Simulation summary

Compound & Case & Functional & Remark & Shortest bond from adsorbate As to surface Ru [Å] \\
\hline
AsH$_{3}$/RuAl(110) adsorption system with a bare substrate & intact molecule, surface coverage 1.00 nm^-2 & vdW-DF2 & at best metastable, as a reacted form is lower in r2SCAN+rVV10 & 2.55 \\